We ran r2SCAN on Ca3Pt3CuAs4 (space group #47) and found that its color coordinate L* is 70, its a* is -2, its CIE b* is -1 and its chroma C* is 2.
When CaSbTe2F (space group #129) is calculated with r2SCAN+rVV10, the EFG Vzz (Ca) is 1.89 ×10²¹ V/m², the Ca quadrupolar asymmetry parameter ηQ is 0.00, the absolute value of eQV_zz/h at the calcium nucleus is 1.86 MHz, the highest ν_NQR(Ca) is 0.399 MHz, the EFG Vzz (F) is -1.52 ×10²¹ V/m² and the F quadrupolar asymmetry parameter ηQ is 0.00.
We ran r2SCAN on CaNbAl11 (space group #12) and found that its mean atomic volume is 17.7 Å³/atom.
We ran r2SCAN+U on Ba4GdCo3O12 (space group #8) and found that its Js is 0.30 T.
When Mg2In6Sn (space group #2) is calculated with r2SCAN, the rigidity modulus is 11.2 GPa, the Young modulus is 30.8 GPa, the Poisson's ratio is 0.38, the calculated density is 6.26 g/cc, the bulk modulus B is 43.3 GPa and the elastic anisotropy index Aᵁ is 2.2.
We ran r2SCAN on Sm3Si2O6Cl5 (space group #12) and found that its hole effective mass along [010] is 4.4 m₀, its effective mass of holes at 3° to the c-axis is 4.7 m₀ and its hole effective mass at 3° from the a* axis is 18 m₀.
We ran r2SCAN on orthorhombic copper(II) sulphide (space group #63) and found that its spectral width of the hyperbolic regime is 1.00 eV and its average interband ε₂ between 800 and 2500 nm is 4.0.
When K2ZrTeO6 (space group #225) is calculated with r2SCAN, the pressure coefficient of the band gap dE_g/dP is 63.7 meV/GPa, the calculated hydrostatic deformation potential of the gap (dE_g/dlnV) is -10.8 eV, the calculated change in the smallest direct energy gap per unit volumetric strain is -10.9 eV and the bulk modulus B is 169 GPa.
When B2 plutonium monoarsenide is calculated with r2SCAN, the color coordinate L* is 73, the a* is 1, the CIE b* is 13 and the chroma C* is 13.
We ran r2SCAN on La5In3S (space group P-1) and found that its Js is 0.027 T and its electron spin polarisation at εF is 10 %.
We ran r2SCAN on LaRuIn (space group #12) and found that its ρλ along the worst axis is 28.5 ×10⁻¹⁶ Ω m².
When NpZrS4 (space group #12) is calculated with r2SCAN+rVV10, the effective mass of electrons is 2.50 m₀.
We ran r2SCAN on Cu5ZnIn2 (space group P4/mmm) and found that its unscreened Drude plasma energy is 8.70 eV, its first (lowest) plasmon energy is 12.85 eV, its −ε1/ε2 at 633 nm is 0.02, its absorptance averaged over the solar spectrum in the opaque limit is 25 %, its luminous transmittance of a 10 nm thick film is 26 % and its spectral width of the hyperbolic regime is 0.00 eV.
When NiMn2V3(PO4)6 (space group #146) is calculated with r2SCAN+U, the magnetic moment on the nickel atom is 1.72 μ_B.
When Fe2Si3 (space group #164) is calculated with r2SCAN, the color coordinate L* is 68, the a* is 2, the CIE b* is 2 and the chroma C* is 3.
When La15Y4In (space group #123) is calculated with r2SCAN, the mean atomic volume is 36.2 Å³/atom.